Crystal, Space group, Case, Method, Remark, E_form (E_F at midgap) [eV], Most stable charge state with the Fermi level at midgap [e]
zinc-blende ZnSe, F-43m, "In on Zn's site, with the pure elements as reservoirs", r2SCAN with HSE06 band edges, not checked against measurements, 0.43, 1
zinc-blende gallium(III) arsenide, F-43m, "Mo_Ga defect, with the pure elements as reservoirs", r2SCAN with HSE06 band edges, not checked against measurements, 2.59, 1
InAl7N8, Cm, "interstitial Si, an ordered alloy, with the pure elements as reservoirs", rev-vdW-DF2 with HSE06 band edges, a lower state may be missing; the guest may have taken a host atom's site; not converged with the cell's size; an unsure finite-size correction; not checked against measurements, 5.19, 4
GeAsSe, Pnna, "Br on Se's site, with the pure elements as reservoirs", rev-vdW-DF2 with HSE06 band edges, not checked against measurements, 0.36, 1